Computed values

decomposition of adsorbed Ir(Me-amd)(CO)2 into Ir(CH3NC(CH3)NCH2)(CO)2* plus H* on iridium ((111) facet) preloaded with 5.6 CO per square nanometre, 1.61 nm² cell, Me-amd: N,N'-dimethylacetamidinate by RPBE//rev-vdW-DF2 (remark: the reactant is unbound in this method, so this means little) -> forward barrier E_a,fwd, referenced to the adsorbed reactant 1.33 eV
one C atom on free-standing pristine monolayer 1H-MoS2 by rev-vdW-DF2 on r2SCAN+rVV10 geometries (remark: barely checked against measurements; a lower state that displaces an atom of the sheet isn't counted) -> E_b (most stable site, vs. free atom, positive when bound) 3.13 eV
the reaction Si3H8* → SiH3SiH2* + SiH3* on Co/Si-terminated CoSi(100) precovered with 3.4 CH2CHCH2 per nm², 1.17 nm² cell by harmonic transition-state theory on RPBE//rev-vdW-DF2 (remark: the layer rearranges into a higher form than its reference, and a lower one may exist; the barrier may be far too high, as the path may not begin at the reactant's lowest pose; a lower path, on which other bonds change too, may exist) -> log10 of the reverse rate constant in s⁻¹ at 300 °C, per site at unit coverages -9.4
(110) facet of CuCl, ligand transfer Cl* + Hacnac → acnac* + HCl (acnac = 4-iminopent-2-en-2-olate), which hands acnac to a top Cu atom (originally bonded to 3 Cl), 1.60 nm² cell by HSE06-D3(BJ)//r2SCAN+rVV10 (remark: r2SCAN+rVV10 missed its lab check on barriers; no saddle was found; other bonds change too; the product has a lower form; the whole slab distorted, so it may not be the real surface) -> intrinsic activation energy (relative to the adsorbed reactant) 2.71 eV